Computed values

Within r2SCAN+rVV10, C4H7CdN3O6S [P-1] is found to have an energy above hull of 136 meV/atom, a cohesive energy of 4.50 eV/atom and a density of 2.47 g/cm³.
Within r2SCAN meta-GGA, Ni2Rh9Pt [P4/mmm, #123] is found to have a sizes of spin moments (with spin-orbit coupling, Ni) of 1.04 μB.
Within r2SCAN+rVV10, Na2EuInSb2 [Pmc21, #26] is found to have a nearest neighbours (In–Sb) of 2.93 Å, a nearest neighbours (Na–Sb) of 3.07 Å and a nearest neighbours (Eu–Sb) of 3.28 Å.
Within r2SCAN meta-GGA, K2PbAs2O7 [R32] is found to have a distance to the next valence band of 0.75 eV.
ordered PdIn0.25Al0.75 [R3, #146] was studied in r2SCAN meta-GGA, where its plasma frequency equals 4.42 eV, its rms Fermi velocity equals 6.50 ×10⁵ m/s and its resistivity times mean free path equals 17.2 ×10⁻¹⁶ Ω m².
RhPtSi [F-43m, #216] was studied in r2SCAN meta-GGA, where its elastic constant (C11) equals 439 GPa, its elastic constant (C12) equals 130 GPa and its elastic constant (C44) equals 56.2 GPa.
Hg2V3Br8 [C2/m, #12] was studied in r2SCAN+U+rVV10, where its resistivity times mean free path along worst axis equals 979 ×10⁻¹⁶ Ω m² and its spin polarisation of current equals 80 %.
Zn2NpI8 [C2/m, #12] was studied in r2SCAN+rVV10, where its electrons per atom (filled shells, Zn 3d) equals 10, its band centre from the valence band top (filled shells, Zn 3d) equals -6.49 eV, its electrons per atom (filled shells, Np 6d) equals 2.3, its electrons per atom (filled shells, Np 5f) equals 4.0, its band centre from the valence band top (filled shells, Np 5f) equals -1.25 eV and its electrons per atom (filled shells, I 5p) equals 5.3.